* Ba2PdGa3Ge4 (space group P-4m2): r2SCAN meta-GGA barium electric field gradient (V<sub>zz</sub>) -3.38 ×10²¹ V/m², η<sub>Q</sub>(Ba) 0.46, absolute value of the nuclear quadrupole coupling constant of barium 19.3 MHz, max. NQR freq. (Ba) 9.96 MHz, palladium electric field gradient (V<sub>zz</sub>) -2.52 ×10²¹ V/m², η<sub>Q</sub>(Pd) 0.00
* Sr<sub>3</sub>O<sub>2</sub>(PO<sub>4</sub>) (space group No. 36): HSE06 hybrid DFT max abs(m) in O atomic spheres 0.47 μ_B
* Hf<sub>4</sub>Mn<sub>2</sub>In<sub>5</sub> (space group No. 10): r2SCAN meta-GGA Hf 5d PDOS at E<sub>F</sub> (states/eV/Hf atom) 0.56, Mn 3d PDOS at E<sub>F</sub> (states/eV/Mn atom) 0.73, In 5s PDOS at E<sub>F</sub> (states/eV/In atom) 0.032, In 5p PDOS at E<sub>F</sub> (states/eV/In atom) 0.21
* Fr<sub>3</sub>OI (space group No. 194): r²SCAN+rVV10 n-type DOS effective mass 0.26 m_e, effective conduction band density of states (300 K) 3.4e+18 per cm³, ΔE to next CB 1.18 eV, effective mass (holes) 9.6 m_e, hole DOS effective mass 22 m_e, effective DOS N<sub>v</sub> (T = 300 K) 2.6e+21 per cm³